Simulation summary

| Crystal | Symmetry | System | Method | Remark | Result |
|---|---|---|---|---|---|
| Y$_{3}$ScGe$_{4}$ | Cm | - | DFT-PBEsol | - | volume 21.2 Å³ per atom |
| BaBi$_{2}$ZrO$_{6}$ | R-3 | - | DFT-r2SCAN | - | lowest optical phonon at the zone centre (negative if imaginary) 56.34 cm⁻¹; mean electronic relative permittivity 4.628; long-wavelength refractive index (mean over directions) 2.151; birefringence (extraordinary less ordinary index) -0.030 |
| Zr$_{2}$TiNi | P4mm | - | mBEEF | - | density of states within about 0.2 eV of the Fermi level 1.017 states/eV per atom; mean Fermi velocity 2.467 10⁵ m/s |
| MgHg6Te7 | R3m | -0.8% uniaxial strain along [0001] | PET-MAD-S 1.6+D3(BJ) (machine-learned potential) | without LO-TO splitting | highest zone-center phonon frequency 269 cm⁻¹ |
| InGa$_{3}$As$_{3}$Sb | Pm | - | PET-OMat-S (machine-learned potential) | - | shear modulus (Hill average) 29.78 GPa; Young's modulus (Hill average) 74.75 GPa; Poisson's ratio (Hill average) 0.255; Vickers hardness (empirical estimate) 4.497 GPa; longitudinal speed of sound in a polycrystal 4.181 km/s; transverse speed of sound in a polycrystal 2.398 km/s |
| TiTaNbRu$_{3}$ | P3m1 | - | r²SCAN+SOC | - | volume 15.3 Å³ per atom |
| 211 MAX phase V$_{2}$AlC | - | - | r²SCAN+rVV10 | - | volume 11.8 Å³ per atom |
| Si3CGe2 | I-4m2 | - | DFT-HSE06 | - | volume 17.1 Å³ per atom |
| Ba$_{4}$Cu | Pm-3m | - | DFT-PBEsol | - | volume 50.8 Å³ per atom |
| CdTiTeO$_{6}$ | P312 | - | DFT-HSE06 | - | calculated band gap 3.71 eV |
| IrSnTe4 | C2/m | +3% uniaxial strain along [001] | r²SCAN+SOC | - | density of states within about 0.2 eV of the Fermi level 0.386 states/eV per atom |
| LaTiNiAs2 | I-4m2 | - | PET-OMat-S (machine-learned potential) | - | formation energy -0.93 eV per atom |
| Ti4PtAg | P4/mmm | - | DFT-r2SCAN | - | formation energy -0.39 eV per atom |
| ordered Hf$_{0.5}$Ti$_{0.5}$Zn | P4mm | on the lattice of HfTiAg2 | DFT-PBEsol | - | density of states within about 0.2 eV of the Fermi level 0.799 states/eV per atom; mean Fermi velocity 3.247 10⁵ m/s |
| TaRh2 | Cmmm | +1.6% biaxial strain in the (001) plane | PET-OMAD-S (machine-learned potential) | - | energy relative to the unstrained cell 8.504 meV/atom; mean in-plane stress, positive in tension 5.574 GPa |
| TaPt | Cmcm | -3% biaxial strain in the (010) plane | PET-OMAD-S (machine-learned potential) | - | lowest optical phonon at the zone centre (negative if imaginary) 89.15 cm⁻¹ |